DFT (PBE) gives ordered KTa0.5Nb0.5Se3 [P4/mmm, no. 123] (remark: doubtful: it includes the strain energy of another functional's geometry) a formation energy of -0.76 eV per atom.

SevenNet-0 (machine-learned potential) predicts that NiAgIr2 [P4mm, no. 99] has a formation energy of 0.23 eV per atom.

DFT (PBE) gives MoPtNi [Imm2, no. 44] (remark: doubtful: it includes the strain energy of another functional's geometry) a formation energy of -0.23 eV per atom.

r2SCAN meta-GGA predicts that Mg5ZnO6 [P4/mmm, no. 123] has a formation energy of -2.73 eV per atom.